[r²SCAN+rVV10] amorphous Sb15Ge9S44Te32 (remark: a learned potential made the glass): harmonic cV at 500 K = 0.305 J/g·K, harmonic cV at 600 K = 0.307 J/g·K